Hf2TiSiGe (Cm) by TM (remark: doubtful: it includes the strain energy of another functional's geometry) -> E_mix (ref. Hf₂TiSi₂ and Hf₂TiGe₂, both C2/m) 0.666 meV atom⁻¹
Tl₃Yb (Pm-3m, #221), (111) facet, 10.9 Å thick film by HSE (remark: doubtful) -> DOS within ~0.2 eV of E_F 0.434 states/eV per atom
Ni₅Co (Amm2, #38) by r2SCAN+rVV10 -> DOS within ~0.4 eV of E_F 1.257 states/eV per atom, spin polarisation near the Fermi level -76.44 %, maximum local spin moment 2.038 μB
Ta₂AlLuO₈ (P2, #3) by SCAN (remark: doubtful: it includes the strain energy of another functional's geometry) -> heat of formation -3.34 eV per atom
Au4Al (Cmmm), (010) surface, 19.5 Å film by optB86b-vdW -> DOS within ~0.2 eV of E_F 0.308 states/eV per atom
BiSbSe₂Te (R3m, #160), free-standing 2D crystal, 1L by r2SCAN+D3(BJ) -> cleavage energy E_cl 0.33 J m-2
Sn₂VBaF₈ (P-1, #2), (010) facet, 16.5 Å thick film by r2SCAN+D3(BJ)-ATM -> conduction band minimum below the vacuum level 2.42 eV
W₂Ta₃TiN₆ (P3m1, #156), neutral Vac_W (site 1 of 2), periodic cell with 48 atoms by r²SCAN -> DOS within ~0.4 eV of E_F 0.227 states/eV per atom, spin polarisation near the Fermi level -27.21 %, M_tot per cell 2.705 μB, maximum local spin moment 0.387 μB
NbCrBa₂O₆ (Fm-3m, #225) by r²SCAN (remark: not the ground state) -> calculated maximum gap around the Fermi energy 1.796 eV, calculated energy gap between occupied and unoccupied states 1.796 eV
In₇P₂As₂Sb₃ (P1, #1), neutral Vac_In (site 1 of 7), 28-atom simulation cell, with respect to the elemental phases by HSE (remark: doubtful: it includes the strain energy of another functional's geometry) -> defect formation enthalpy ΔH_f 3.96 eV
A15 IrV₃, Ge_Ir, 1/8 substitution by MS-B86bl -> DOS within ~0.4 eV of E_F 0.784 states/eV per atom
Ga₂MoTi₃ (Cmmm, #65), (100) facet, 4.3 Å thick film by SG4 -> work function Φ 3.80 eV